Simulation summary

1. K2TaSCl5 [I4mm, No. 107]: DFT (PBEsol) (remark: without LO-TO splitting) highest phonon wavenumber at q = 0 (without LO–TO splitting) 465 cm⁻¹
2. FrK2F3 [P-3m1]: SG4 (remark: without LO-TO splitting) highest phonon wavenumber at q = 0 (without LO–TO splitting) 262 cm⁻¹
3. WMo2 [P-1, No. 2], +3% biaxial strain in the (010) plane: DFT (PBEsol) (remark: without LO-TO splitting) highest phonon wavenumber at q = 0 (without LO–TO splitting) 256 cm⁻¹
4. SrMg2N2 [P-3m1, No. 164]: r2SCAN meta-GGA (remark: without LO-TO splitting) highest phonon wavenumber at q = 0 (without LO–TO splitting) 511 cm⁻¹